Simulation summary

* TiCoGe (P-62m), +1.5% biaxial strain in the (0001) plane, other dimensions held: MACE-MPA-0 (machine-learned potential) energy relative to the unstrained cell 6.666 meV/atom, mean in-plane stress, positive in tension 4.926 GPa
* double perovskite Ba₂YNbO₆, (111) plane strained biaxially by -0.5%: DFT (PBE) energy relative to the unstrained cell 0.589 meV/atom, mean in-plane stress, positive in tension -1.188 GPa
* MgCd₂S₃ (P6₃mc, No. 186), (10-10) plane strained biaxially by -1%: PET-MAD-S 1.6 (machine-learned potential) energy relative to the unstrained cell 1.165 meV/atom, mean in-plane stress, positive in tension -0.763 GPa
* Ba3ZrTi2O9 (P4mm), +2% biaxial strain in the (001) plane: SevenNet-l3i5 (machine-learned potential) energy relative to the unstrained cell 8.364 meV/atom, mean in-plane stress, positive in tension 4.855 GPa
* TaInSe₂ (P-6m2, No. 187), shear strain of +1.5% between the [0001] and [1-100] directions: MACE-MPA-0 (machine-learned potential) energy relative to the unstrained cell 0.172 meV/atom, shear stress 0.153 GPa
* SrAg₄PSb (R3m, No. 160), -3% (0001) biaxial strain, out-of-plane dimension fixed: PET-OMat-S (machine-learned potential) energy relative to the unstrained cell 21.54 meV/atom, mean in-plane stress, positive in tension -5.616 GPa
* Hg₂SSe (Cm, No. 8), +2.4% (001) biaxial strain, out-of-plane dimension fixed: PET-OMAD-S (machine-learned potential) energy relative to the unstrained cell 10.58 meV/atom, mean in-plane stress, positive in tension 2.477 GPa
* SrPbTiSnO₆ (R3m, No. 160), +0.75% uniaxial deformation along [0001]: DFT (PBE) energy relative to the unstrained cell 0.359 meV/atom, uniaxial stress, positive in tension 1.401 GPa
* TaSbO₅ (Amm2, No. 38), -2.4% strain along [010], no Poisson relaxation: SevenNet-l3i5 (machine-learned potential) energy relative to the unstrained cell 8.266 meV/atom, uniaxial stress, positive in tension -7.964 GPa
* Mo₃InTe₃ (P6₃/m, No. 176), +2% uniaxial deformation along [11-20]: r2SCAN meta-GGA energy relative to the unstrained cell 0.944 meV/atom, uniaxial stress, positive in tension 0.541 GPa
* WMoSe₃Te (P3m1, No. 156), -1.6% uniaxial deformation along [0001]: PET-OMAD-S+D3(BJ) (machine-learned potential) energy relative to the unstrained cell 1.376 meV/atom, uniaxial stress, positive in tension -1.508 GPa
* Ge₃Si₃N₈ (Pm, No. 6), shear strain of +1.5% between the [100] and [010] directions: PET-MAD-S 1.6 (machine-learned potential) energy relative to the unstrained cell 0.631 meV/atom, shear stress 1.216 GPa